Calculated properties

With optB88-vdW//rev-vdW-DF2, we obtain for the decomposition of SiHN(CH$_3$)$_2$* to SiN(CH$_3$)$_2$* and H* on the Sc/Si-terminated (010) surface of ScSi indexed with c < a < b (remark: the same calculation in rev-vdW-DF2 missed its lab check) a forward barrier E$_a$,fwd, referenced to the adsorbed reactant of 0.41 eV.

With PBEsol on rescaled r2SCAN geometries, we obtain for cleavage through a sheet of W on Rh sites in the (111) plane of Rh (Fm$\bar{3}$m) (W areal density 4.0 nm⁻², i.e. 1 per 4 in-plane primitive cells, uncharged cell, interlayer spacing 2.19 Å at the cut) (remark: not checked against measurements; may be of another magnetic state) a change in unrelaxed cleavage energy per W atom with respect to the pristine crystal of 0.69 eV, a critical stress σ$_c$ for rigid cleavage, estimated at the r²SCAN peak-stress opening of 40.0 GPa and a relative shift of the maximum traction from the pure-crystal value, estimated at the opening of maximum traction in r2SCAN of 5.6 %.

Calculations on diffusion of the Ni self-interstitial along the coincidence interface of Si-terminated NiSi2(111) with N-terminated TiN(111) (periodic interface cell with 7:12 surface cells, 10.9° between the lattices, TiN strain -2.8% × -2.8%) with r2SCAN (remark: this method missed its lab check; an idealized interface) yield a migration activation energy E$_a$,m parallel to [$\bar{1}$01] of 1.30 eV and a migration activation energy E$_a$,m parallel to [1$\bar{2}$1] of 1.30 eV.

With r2SCAN, we obtain for a $\mathrm{Pd_{Ir}}$ center in IrSi (Pnma) (element-rich limits at μ$_i$ = μ$_i$(pure element) or where a vacancy formation energy reaches zero, other compounds neglected) (remark: not checked against measurements) a heat of solution of bulk palladium at the Ir-rich limit of -0.02 eV and a heat of solution of bulk palladium at the Si-rich limit of -1.48 eV.

Calculations on C49-TiSi$_2$(021), Si-terminated, with one top-plane Si replaced by S (axes a < c < b) with rev-vdW-DF2 (remark: the real surface would probably be partly covered by its own adatoms) yield a Δz of S from the topmost clean-surface atoms (positive outward) of -0.09 angstrom, a S offset from the lattice site of 0.09 angstrom, a shortest S–Si distance of 2.32 angstrom, a shortest S–Ti distance of 2.61 angstrom, a Bader charge on S of -1.13 e and a maximum relaxation distance of any host atom of 0.10 angstrom.

Calculations on Re on Ta's site in amorphous TaC (mean over sites) with r2SCAN (remark: not checked against measurements; a learned potential made the glass; sites were chosen for an easy hop of the host's atom) yield a binding energy to a neighboring Ta vacancy (positive = attractive) of -0.26 eV.

With rev-vdW-DF2, we obtain for SiH$_2$Cl adsorbed on the CO-precovered Si-terminated Mo$_3$Si(110) surface (3.0 CO/nm²) (1.35 nm² surface supercell) (remark: this method missed its lab check on clean surfaces) a formation energy (gas-phase references: SiH$_4$, HCl, H$_2$) of -2.00 eV and an adsorption energy relative to that on the clean surface (positive = destabilized) of -0.01 eV.

With RPBE ΔSCF on r2SCAN+rVV10 geometries, we obtain for a C atom (bonded to H and 2 C, and to Ta of the surface; one of 2 alike) of intact adsorbed HfCp(NMe2)3 on bare Ta(110) (coverage 0.81 per nm²) (remark: its lab check passed, but had no case like this; partly dissociated, with a bond stretched by over 18%) a BE(C 1s) relative to the Fermi edge with single-line experimental calibration of 284.64 eV.

With rev-vdW-DF2//r2SCAN+rVV10, we obtain for the reaction O(g) → O(surface) on initially bare Ir(111), after adsorbing 11.8 O per nm² (0.76 nm² cell) (remark: r2SCAN+rVV10 missed its lab check; a rebuilt layer, which a real surface needn't reach) an average reaction energy from zero to this coverage of -4.52 eV.

With ωB97M-V//r2SCAN+rVV10, we obtain for NF$_3$ at the CH$_3$-terminated Si(111) surface, one CH$_3$ per topmost Si (undissociated, 0.87 molecules/nm²) (remark: not checked against measurements) an E$_{ad}$ (negative values indicate attraction to the surface) of -0.14 eV.

With PBEsol, we obtain for the band of the symmetric Mo-C stretch of C bonded to three Mo, O and Ru (mixed with the antisymmetric Ru-C stretch of C bonded to three Mo, O and Ru; the lower in wavenumber of 2 such; one mode per cell) at the reacting site after the step Ru(dmbd)(CO)3 → Ru(dmbd)(CO)2* + CO* (dmbd = 2,3-dimethylbutadiene) on bare Mo(110) (1.1 nm² cell) (remark: not checked against measurements; the product may have lower forms) a surface-normal component of the infrared intensity per cell of 0.9 km/mol.

Calculations on the first transition state in the aqueous cleavage of the Si-H bond of SiH2(GeH3)-H (a cluster model of SiGe) by HF2⁻ with NH4⁺ (3 further explicit waters, etchant at 1 mol/L, its parts already together, associative path; at this point: Si-F forms and 2 H transfers) with ωB97M-V/SMD//B3LYP-D4 yield a bond order (Wiberg) of the Si–H linkage to the departing fragment of 0.93, a q$_{IAO}$(central Si) of 0.59 e, an IAO-derived partial atomic charge on the H being displaced of -0.16 e and a Wiberg bond order of the Si–F bond being formed of 0.18.

With r2SCAN+rVV10, we obtain for the reaction O-H* + Ta(NMe2)5 → O-Ta(NMe2)4* + HNMe2 (first ligand exchange) on hydroxylated wz-ZnO ((10$\bar{1}$0)) with surface densities of 3.0 terminal OH, 3.0 bridging OH and 3.0 H$_2$O per nm² (surface cell area 1.34 nm²) (remark: not checked against measurements) an adsorption energy before reaction (negative if bound) of -1.10 eV, an overall reaction energy, from separated reactants to separated products of -0.43 eV, a reaction energy at the most stable site found, from separated reactants to separated products of -1.55 eV, a ΔE$_{rxn}$ from the separated reactants to the adsorbed products, prior to desorption of -1.38 eV and an energy needed to release the adsorbed product into the gas phase of 0.95 eV.

Calculations on the gas-phase ion-pair formation e⁻ + MnEt(CO)5 → Mn(CO)5⁻ + C2H5⁺ + e⁻ with r2SCAN-D4//ωB97X-D3(BJ) (remark: not checked against measurements; the double hybrid and the other functionals disagree) yield a thermochemical onset at 0 K of 7.10 eV.

Calculations on a gain peak (mostly the antisymmetric stretch of H bonded to B and Si) in the infrared difference spectrum (after less before, reacting groups only, field normal to the surface, 20 cm-1 line width) of the step B2H6(g) → BH3* + BH3(g) (at the two atoms of one dimer (bare Si and bare Si)) on otherwise H-covered Si0.25Ge0.75(001)-2×1 (2.5 nm² cell) with r2SCAN+rVV10 (remark: the product may have lower forms) yield a harmonic frequency of 1267 1/cm.

With PBEsol (partly with r2SCAN force constants) + T-matrix and Boltzmann transport, we obtain for V on Zn's site in ZnInGaO4 (R3m) (ordered model, charge +3, no free-carrier scattering, 1e20 defects/cm³) (remark: the same calculation in r2SCAN missed its lab check on dopants that give free carriers; the defect's scattering is probably a little low; the real, disordered material conducts heat much less well) an average rate of phonon scattering by defects at 0.5 THz of 0.059 ns⁻¹ and an average rate of phonon scattering by defects at 1 THz of 1.4 ns⁻¹.

Calculations on a single W adatom on Cu(111) with 0.25 ML Ge substituted into the top layer with transition-state theory on PBEsol (remark: not checked against measurements; the adatom is metastable, as it's lower once it enters or rearranges the surface; functionals disagree on its spin; the added element's arrangement is assumed; the prefactor is assumed, and may be tenfold off; only a scale, as the barrier is under 3 kT) yield a rate per path of the adatom exchange mechanism with a surface-layer atom at 100 °C of 6.1e+11 s⁻¹, a rate per path of the adatom exchange mechanism with a surface-layer atom at 250 °C of 1.8e+12 s⁻¹ and a rate per path of the adatom exchange mechanism with a surface-layer atom at 400 °C of 3.4e+12 s⁻¹.

Calculations on an In atom (with a share of the trapped electrons; neighbours O at 2.09, 2.12 and 2.16 Å; nearest metal Zn at 3.31 Å; 3.99 Å from the defect) at interstitial H (charge -1; as a hydroxyl; nearest metals Zn at 2.1 Å, Zn at 2.4 Å, In at 2.7 Å, In at 2.8 Å and In at 2.9 Å) in amorphous In-Zn oxide (In:Zn = 2:1) with r2SCAN (remark: such values missed their lab check, which had only other elements; a learned potential made the glass; it may ionize in a larger cell; metals trap two of the electrons, and in HSE06 such forms are almost never as stable as charge +1) yield a C_Q(¹¹⁵In) of 157 MHz and a quadrupolar asymmetry of 0.49.

With HSE06, we obtain for the $\mathrm{Ti_{Si}}$-$\mathrm{Si_{C}}$ complex in 4H-SiC (4H polytype, charge +1, spin 1/2, on the quasi-cubic site of C and the quasi-cubic site of Si, about C3v symmetry, nucleus: Si with 4 C at 1.84 to 1.98 Å and 1 Ti at 2.57 Å, 4.62 Å from the atom with the most spin, mean of 3 alike) (remark: the isotropic part lacks core polarization) a ²⁹Si principal hyperfine coupling constant (smallest in magnitude) of 0.75 MHz, a ²⁹Si hyperfine parameter A$_2$ (principal values ordered by magnitude) of 1.00 MHz and a largest-magnitude principal component of A(²⁹Si) of -9.07 MHz.

With HSE06 on r2SCAN geometries, we obtain for a Zn atom (bonded to 5 O; 3.49 Å from the defect) at interstitial H (charge -1; as a hydroxyl; nearest metals Ga at 2.6 Å, Ga at 2.6 Å, Ga at 2.8 Å, Ga at 3.4 Å and Zn at 3.4 Å) in a-In–Ga–Zn–O with cation ratio In:Ga:Zn = 2:3:1 (remark: such values missed their lab check; a learned potential made the glass; it may ionize in a larger cell; metals trap two of the electrons, and in HSE06 such forms are almost never as stable as charge +1) a ⁶⁷Zn C_Q of 23.8 MHz.

Calculations on NH$_3$-mediated Ti–O bond hydrolysis in Ti(OH)$_3$–OTi(OH)$_3$ (TiO$_2$ cluster model) in water (3 more waters included explicitly, 1 mol dm⁻³ etchant, proceeds by hydrolysis) with ωB97M-V/SMD//B3LYP-D4 (remark: this method missed its lab check; includes the metal's uptake of water; the metal may hold too few waters; forms with a further bridge, which can be much lower, were left out) yield a Gibbs free energy of activation for Ti–O bond cleavage at 25 °C relative to the separated reactants of 23.2 kJ mol⁻¹.

With r2SCAN+rVV10, we obtain for the reaction Hf-O + HCl → Hf-Cl + H-O of one molecule with one Hf-O bond in amorphous Hf2Si2O5N2 (at one 2.22 Å bond picked as typical, with the attacked Hf bonded to 4 O and 2 N, and the leaving O to 1 Si and 2 Hf at angles of 93° and 135° to the bond) (remark: a learned potential made the glass; other bonds change too; the molecule splits at another bond first) a ZPE correction to ΔE$_{rxn}$ (relative to the separated gas molecule and glass) of 0.17 eV.

With r2SCAN, we obtain for diffusion of the $\mathrm{Sc_{Al}}$-$\mathrm{V_{Al}}$ complex in theta-Al$_2$O$_3$ (path: the lowest for long-range travel along one line, charge -3) (remark: a rival form or path lies close; not checked against measurements) a migration barrier at a hydrostatic volumetric strain of -1.5% of 2.538 eV, a migration barrier at a hydrostatic volumetric strain of +1.5% of 2.515 eV, a hopping barrier for (001) biaxial strain of +2% of 2.465 eV, a diffusion barrier under uniaxial [100] loading, strain -1% of 2.464 eV and a diffusion barrier under uniaxial [100] loading, strain +1% of 2.602 eV.

With r2SCAN, we obtain for a Ga atom (bonded to 4 O; to 5 O without the defect; 2.18 Å from the defect) at an O vacancy (charge +2; the missing O was bonded to 3 Ga; nearest metals Ga at 2.2 Å, Ga at 2.5 Å, Ga at 2.6 Å, Ga at 3.1 Å and Zn at 3.1 Å) in amorphous Ga-Zn oxide (Ga:Zn = 5:1) (remark: not checked against measurements; a learned potential made the glass; without the cell's charged background, about 0.2 eV higher per unit of positive charge; with the core hole its sign may differ) an initial-state gallium 1s core-electron binding energy minus its mean value in the film without defects of 0.41 eV and an initial-state chemical shift of the Ga 1s XPS binding energy from the same atom's defect-free value of 0.66 eV.

Calculations on Ti–O bond scission in Ti(OH)$_3$-OTi(OH)$_3$, a molecular model of TiO$_2$, via acidic hydrolysis with H$_3$O⁺ in water (no explicit water beyond the model, etchant concentration 1 mol·L⁻¹, hydrolysis mechanism) with r2SCAN-D4/SMD//B3LYP-D4 (remark: this method missed its lab check; includes the metal's uptake of water; the metal may hold too few waters; with so few waters the separated reactants lie too high, so the etchant seems too reactive; forms with a further bridge, which can be much lower, were left out) yield a ΔG$_{RC}$ relative to isolated reactants (T = 25 °C) of -50.0 kJ mol⁻¹, a Gibbs free energy of the TS relative to separated reactants, Ti-O cleavage with H transfer, at 25 °C of 2.7 kJ mol⁻¹ and a free energy of the product complex with respect to the isolated reactants at 25 °C of -7.9 kJ mol⁻¹.

Calculations on the reaction (O)2BCl* + H2O → (O)2B(OH)* + HCl (co-reactant's ligand exchange; following O-H* + BCl3 → O-BCl2* + HCl and then O-H* + O-BCl2* → (O)2BCl* + HCl; the grafted B is bonded to two O of the surface) on amorphous SiO$_2$ with 4.1 × 10¹⁴ OH groups/cm² (1.45 nm² surface cell) with HSE06-D3(BJ)//r2SCAN+rVV10 with a ωB97M-V cluster correction (remark: not checked against measurements; one patch of a glass that a learned potential made) yield a reactant adsorption energy (negative if bound) of -0.42 eV, an energy of the separated products relative to the separated reactants of -0.42 eV, an energy of the adsorbed products relative to the separated reactants, prior to desorption of -0.70 eV and an energy change on desorption of the product molecule (adsorbed → gas) of 0.28 eV.

With r2SCAN on HSE06 geometries, we obtain for a vanadium substitutional on Hf in HfSiO$_4$ (I4$_1$/amd) (charge -1, spin 1, about Cs symmetry, nucleus: Si with 4 O at 1.62 to 1.63 Å, 2.85 Å from the atom with the most spin) (remark: the isotropic part lacks core polarization) a Fermi-contact hyperfine coupling a for silicon-29 of -1.03 MHz and an axial component b of the ²⁹Si hyperfine tensor (A∥ = a + 2b) of -0.67 MHz.

With LAK ΔSCF on r2SCAN geometries, we obtain for an O atom (of a hydroxyl; neighbours Zn at 2.04 Å (which has 4 O), In at 2.25 Å (6 O), In at 2.37 Å (6 O); H at 0.969 Å; 0.97 Å from the defect) at interstitial H (charge +1; as a hydroxyl; nearest metals Zn at 2.3 Å, Zn at 2.3 Å, In at 2.5 Å, In at 2.6 Å and In at 2.7 Å) in non-crystalline In-Zn oxide of metal composition In:Zn = 5:1 (remark: a learned potential made the glass; without the cell's charged background, about 0.2 eV higher per unit of positive charge) an O 1s core-level shift (CLS) from the mean O binding energy in the pristine film of 1.88 eV.

Calculations on Si–O bond cleavage in Si(OH)$_3$-OH by F⁻ in aqueous solution (no explicit water beyond the model, etchant concentration 1 mol·L⁻¹, associative mechanism) with PBE0-D3(BJ)/SMD//B3LYP-D4 (remark: this method missed its lab check; with so few waters the barrier may be far off) yield a Gibbs energy of activation at 25 °C taken as the largest increase from the reactants or any preceding minimum of 59.1 kJ mol⁻¹ and a common logarithm of the transition-state theory (TST) rate per bond per second in 1 molar etchant at 25 °C of 2.4.

Calculations on TS2 for aqueous Si–Ge hydrolysis of Si(GeH$_3$)(OH)$_2$-GeH$_3$ (SiGe cluster model) by H2O (4 further explicit waters, in pure water, associative path; at this point: Si-Ge breaks and H transfer) with B3LYP-D4/C-PCM yield a silicon–germanium separation along the bond to the leaving group of 3.299 angstrom and a magnitude of the imaginary wavenumber of 426 1/cm.

With r2SCAN+rVV10, we obtain for a free-standing (011) film of 8 cation layers cut from polar orthorhombic (Pca21) ZrO2 (polar axis c, with 3 × (O replaced by 2 F) on each face per 38 Å² cell) (remark: not checked against measurements; the k-mesh can miss a band edge) an IE (positive polar face) of 8.95 eV, an electron affinity of the positive polar surface of 4.60 eV and an electron affinity E$_{vac}$ − E$_C$ on the side with negative bound polarization charge of 4.97 eV.

Calculations on one He atom in silicon-rich hydrogenated amorphous silicon nitride (SiN:H) with 13% H (modelled as Si52N56H16) (at one cell's lowest site, centred 2.74 Å from the nearest atom of the undisturbed glass, closest contact He to H 2.75 Å) with r2SCAN+rVV10 (remark: not checked against measurements; the glass is a bond-switching model) yield a gas insertion energy E$_{ins}$ (w.r.t. the free gas, negative for binding) of -0.04 eV and a zero-point energy (ZPE) contribution to the energy of solution of 0.02 eV.